DFT results

Task: estimate the detailed balance with unit sticking on RPBE//rev-vdW-DF2 result for Al(CH2CHCH2)(CH3)2 on the Al/Co-terminated (110) surface of CoAl (remark: the same calculation in rev-vdW-DF2 missed its lab check on binding energies; a bond is so stretched that an adsorbate may be little more than its pieces; some starts fell apart, so it may be short-lived).
Answer: log10 k_des (s⁻¹) at 200 °C 5.4, log10 k_des (s⁻¹) at 300 °C 7.6 and log10 k_des (s⁻¹) at 400 °C 9.2

Q: What does detailed balance with unit sticking on optB88-vdW//rev-vdW-DF2 give for CHCCCH/Ru(10-15) (remark: the same calculation in rev-vdW-DF2 missed its lab check on binding energies)?
A: The log10 k_des (s⁻¹) at 200 °C is -31.3, the log10 k_des (s⁻¹) at 300 °C is -22.7 and the log10 k_des (s⁻¹) at 400 °C is -16.7.

Task: estimate the detailed balance with unit sticking on rev-vdW-DF2 result for Al(CH3CH(CH2)CH3)2(Me-amd) adsorbed on Al/Ni-terminated NiAl(110) (Me-amd: N,N'-dimethylacetamidinate) (remark: this method missed its lab check on binding energies).
Answer: log10 k_des (s⁻¹) at 200 °C 5.6, log10 k_des (s⁻¹) at 300 °C 8.3 and log10 k_des (s⁻¹) at 400 °C 10.1

Task: estimate the detailed balance with unit sticking on rev-vdW-DF2 result for CO adsorbed on Si-terminated PtSi(011) (axes b < a < c) (remark: this method missed its lab check on binding energies).
Answer: log10 k_des (s⁻¹) at 200 °C 9.2, log10 k_des (s⁻¹) at 300 °C 10.2 and log10 k_des (s⁻¹) at 400 °C 10.9

Task: estimate the detailed balance with unit sticking on optB88-vdW//rev-vdW-DF2 result for the cyclo-CH2CH2CH2CH2CHCH adsorption structure on Mo(111) (remark: the same calculation in rev-vdW-DF2 missed its lab check on binding energies).
Answer: log10 k_des (s⁻¹) at 200 °C 1.4, log10 k_des (s⁻¹) at 300 °C 4.3 and log10 k_des (s⁻¹) at 400 °C 6.3

Q: What does detailed balance with unit sticking on r²SCAN+rVV10//rev-vdW-DF2 give for SiCl3N(C(CH3)(NCH3))(CH3) adsorbed at the δ-Ni2Si(100) facet terminated by nickel atoms (cell edges ordered b < a < c) (remark: the same calculation in rev-vdW-DF2 missed its lab check on binding energies; a lower, chelated state may have been missed; some starts fell apart, so it may be short-lived)?
A: The log10 k_des (s⁻¹) at 200 °C is 1.7, the log10 k_des (s⁻¹) at 300 °C is 4.8 and the log10 k_des (s⁻¹) at 400 °C is 6.9.

Task: estimate the detailed balance with unit sticking on r²SCAN+rVV10//rev-vdW-DF2 result for SiCl3N(CH3)2 adsorbed on Si-terminated ZrSi2(021) (axes c < a < b) (remark: the same calculation in rev-vdW-DF2 missed its lab check on binding energies).
Answer: log10 k_des (s⁻¹) at 200 °C 10.8, log10 k_des (s⁻¹) at 300 °C 11.9 and log10 k_des (s⁻¹) at 400 °C 12.6

Task: estimate the detailed balance with unit sticking on rev-vdW-DF2 result for MoH2Cp2 adsorbed on Si-terminated Mo3Si(110) (remark: this method missed its lab check on binding energies).
Answer: log10 k_des (s⁻¹) at 200 °C 2.5, log10 k_des (s⁻¹) at 300 °C 5.2 and log10 k_des (s⁻¹) at 400 °C 7.0

Q: What does detailed balance with unit sticking on optB88-vdW//rev-vdW-DF2 give for adsorbed CH3NCH2 on the silicon-terminated (210) surface of TiSi (indexed with b < c < a) (remark: the same calculation in rev-vdW-DF2 missed its lab check on binding energies)?
A: The log10 k_des (s⁻¹) at 200 °C is 1.0, the log10 k_des (s⁻¹) at 300 °C is 3.9 and the log10 k_des (s⁻¹) at 400 °C is 6.0.

Task: estimate the detailed balance with unit sticking on optB88-vdW//rev-vdW-DF2 result for SiI3N(C(CH3)(NCH(CH3)2))(CH(CH3)2)(ad) on the (111) face of NiSi ending in a mixed Ni–Si layer (remark: the same calculation in rev-vdW-DF2 missed its lab check on binding energies; a lower, chelated state may have been missed).
Answer: log10 k_des (s⁻¹) at 200 °C 10.9, log10 k_des (s⁻¹) at 300 °C 12.4 and log10 k_des (s⁻¹) at 400 °C 13.5

Q: What does detailed balance with unit sticking on optB88-vdW//rev-vdW-DF2 give for ZnCl2/Ir(111) (remark: the same calculation in rev-vdW-DF2 missed its lab check on binding energies)?
A: The log10 k_des (s⁻¹) at 200 °C is -2.3, the log10 k_des (s⁻¹) at 300 °C is 0.8 and the log10 k_des (s⁻¹) at 400 °C is 2.9.

Task: estimate the detailed balance with unit sticking on rev-vdW-DF2 result for C2H6 adspecies on the Si termination of Mo5Si3(110) (remark: this method missed its lab check on binding energies).
Answer: log10 k_des (s⁻¹) at 200 °C 11.5, log10 k_des (s⁻¹) at 300 °C 11.8 and log10 k_des (s⁻¹) at 400 °C 11.9